Calculated properties

According to DFT (LDA), NaAg₃HfTe₄ (No. 215) has a V/N of 30.2 Å³/atom.